a-InZnO (In:Zn = 2:1), O atom (bonded to 3 In; 2.73 Å from the defect) at an O vacancy with one H 2.5 Å away (charge -1; as H on metal; the missing O was bonded to 4 In; the metals nearest to the vacant site are In at 1.6 Å, In at 1.9 Å, In at 2.4 Å, In at 2.6 Å and Zn at 3.6 Å) | HSE06 on r²SCAN geometries (remark: such values missed their lab check; a learned potential made the glass; it may ionize in a larger cell; metals trap two of the electrons, and in HSE06 such forms are almost never as stable as charge +1) | ¹⁷O quadrupole coupling C_Q (eQV_zz/h): 3.98 MHz
amorphous In-Ga oxide (In:Ga = 1:5), O atom (bonded to 3 Ga; to 4 Ga without the defect; 3.33 Å from the defect) at interstitial H (charge +1; as a hydroxyl; nearest metals Ga at 2.5 Å, Ga at 2.6 Å, In at 2.7 Å, Ga at 3.2 Å and Ga at 3.4 Å) | HSE06 on r²SCAN geometries (remark: such values missed their lab check; a learned potential made the glass; includes a lasting rearrangement of the glass) | ¹⁷O quadrupole coupling C_Q (eQV_zz/h): 3.79 MHz